First-principles data

Be3MgN6P2 (P1, No. 1) was studied in LDA, where its E_f equals -1.25 eV per atom. Cu2Si (Fm-3m, No. 225) was studied in SCAN, where its E_f equals 0.06 eV per atom. Within PBEsol, As2CuSc3Te2 (P-4m2, No. 115) is found to have an E_f of -0.69 eV per atom. Ag4CaHg2Sr5 (C2/m, No. 12) was studied in r2SCAN (remark: without LO-TO splitting), where its highest phonon wavenumber at q = 0 (without LO–TO splitting) equals 151 1/cm. AsBi2GaIn2 (Cm, No. 8) (in the In2GaAsSb2 lattice) was studied in TASK, where its mean density of states in a window of roughly ±0.2 eV centred on EF equals 0.329 states/eV per atom. Within r2SCAN, LiNa2S4Ta (P-42m, No. 111) (ε_[100] = +2%, uniaxial) is found to have a strain energy of 1.094 meV atom⁻¹ and a σ (uniaxial, tension positive) of 0.476 GPa. Heusler AlMnNi2 was studied in PET-OMat-S (machine-learned potential), where its mean atomic volume equals 12.0 A^3/atom. Within r2SCAN, AgC4K3N4 (R3c, No. 161) is found to have an εs of 5.7. Mg4OSb2 (I4/mmm, No. 139) was studied in HSE06, where its minimum optical phonon frequency ω_min at the Γ point (imaginary modes negative) equals 90.12 1/cm. Within MACE-MPA-0 (machine-learned potential), GeMg2P4Pb (I-4, No. 82) is found to have an E_f of -0.19 eV per atom. S2Se2SnTi (P-3m1, No. 164) was studied in rVV10, where its K0 equals 36 GPa. Within LDA, Cs3K3S2Se3Te (R3, No. 146) (remark: doubtful: it includes the strain energy of another functional's geometry) is found to have an E_f of -0.94 eV per atom. BiF6HgLi (P3, No. 143) was studied in HSE06, where its calculated energy band gap equals 4.72 eV. bcc elemental chromium was studied in PBEsol+DMFT, where its largest local d moment surviving at long times in the paramagnet equals 0.084 Bohr magnetons, its largest equal-time local magnetic moment of any d shell equals 1.930 Bohr magnetons and its quasiparticle mass enhancement equals 1.234. Pd5Ta (P2/m, No. 10) was studied in TM, where its mean atomic volume equals 15.0 A^3/atom. NiPt2Sc (P4/mmm, No. 123) was studied in optPBE-vdW, where its mean density of states in a window of roughly ±0.2 eV centred on EF equals 0.791 states/eV per atom, its Fermi velocity averaged over the Fermi surface equals 2.990 10⁵ m/s, its degree of spin polarisation around EF equals -34.94 %, its Voigt–Reuss–Hill shear modulus equals 82.27 GPa, its VRH-averaged elastic modulus E equals 213.6 GPa and its c11 equals 256.5 GPa.